Computed values

With ωB97X-D3(BJ), we obtain for gaseous GeBrI⁺ (doublet, cation of: bromoiodogermylene) a Hirshfeld charge on Ge of 0.57 e, a Hirshfeld charge on Br of 0.15 e, a Hirshfeld charge on I of 0.29 e, a Hirshfeld spin population on the Ge atom of 0.47, a Hirshfeld spin population on the Br atom of 0.20 and a Hirshfeld spin population on the I atom of 0.32. With DD-r2SCAN, we obtain for Re on the Si site (Re_Si) in alpha-quartz silica (spin-polarized, total moment 4 μB at charge state -1 and 3 μB at charge state -2, not the lowest-energy structure but a metastable one at charge state -1) a generalized coordinate change ΔQ, charge states -1/-2 of 11.84 amu^½ Å and a maximum ionic displacement between the -1 and -2 charge states of 1.53 Å.